First-principles data

Crystal & Space group & System & Functional & Remark & Result \\
\hline
(0001) D019 Co3W surface & No. 194 & slab thickness = 4.1 Å & AM05 & - & density of states within about 0.2 eV of the Fermi energy 1.153 states/eV per atom; spin polarisation of the electronic states near the Fermi level -70.72 %; maximum local spin moment 0.750 Bohr magnetons \\
SnCuP2 & No. 122 & - & DFT (LDA) & - & density of states within about 0.2 eV of the Fermi energy 0.512 states/eV per atom \\
(100) IrTiO4 surface & No. 65 & slab thickness = 12.8 Å & DFT (LDA) & - & density of states within about 0.2 eV of the Fermi energy 0.458 states/eV per atom \\
RuWO4 & No. 65 & - & DFT-PBE & - & density of states within about 0.2 eV of the Fermi energy 0.453 states/eV per atom \\
(11-20) TiBeB surface & No. 187 & slab thickness = 4.9 Å & DFT-PBEsol & - & density of states within about 0.2 eV of the Fermi energy 0.677 states/eV per atom \\
(11-20) zeta-Nb4C3 surface & - & slab thickness = 7.8 Å & DFT-PBEsol & - & density of states within about 0.2 eV of the Fermi energy 0.621 states/eV per atom \\
LiIrGa2 & Fm-3m & - & DFT-r2SCAN & - & density of states within about 0.2 eV of the Fermi energy 0.358 states/eV per atom; mean magnitude of the group velocity on the Fermi surface 8.729 10⁵ m/s \\
Ta2O5 & - & (010)-oriented slab, roughly 13 Å in thickness, outermost O sites occupied by S & DFT-PBEsol & - & density of states within about 0.2 eV of the Fermi energy 0.281 states/eV per atom \\
NbTa & - & (100)-oriented slab, approximately 10 Å thick, {100} in cubic notation, with hafnium replacing the outermost niobium & DFT-PBEsol & doubtful & density of states within about 0.2 eV of the Fermi energy 0.957 states/eV per atom \\
Al6Cu & No. 12 & - & DFT (LDA) & - & density of states within about 0.2 eV of the Fermi energy 0.380 states/eV per atom \\
(100) WTa surface & No. 65 & slab thickness = 11.3 Å & vdW-DF & - & density of states within about 0.2 eV of the Fermi energy 1.119 states/eV per atom \\
Fe2P-type Pt2Ge & P-62m & (10-10) surface, 11.7 Å film & DFT-PBE & - & density of states within about 0.2 eV of the Fermi energy 0.304 states/eV per atom \\
Hf2Zr3C2N3 & Immm & (010) surface, 4.6 Å film & DFT-PBE & - & density of states within about 0.2 eV of the Fermi energy 0.255 states/eV per atom \\
CuClBr & No. 8 & isolated sheet, 2 layers thick & PBE+D3(BJ) & - & density of states within about 0.2 eV of the Fermi energy 0.765 states/eV per atom \\
WMoGe2Si2 & Cmmm & (010) surface, 16.2 Å film & DFT-PBE & - & density of states within about 0.2 eV of the Fermi energy 0.359 states/eV per atom \\
AlGa2Ta & - & (100)-oriented slab, roughly 8 Å in thickness, outermost Al sites occupied by Tl & DFT-PBE & - & density of states within about 0.2 eV of the Fermi energy 0.566 states/eV per atom \\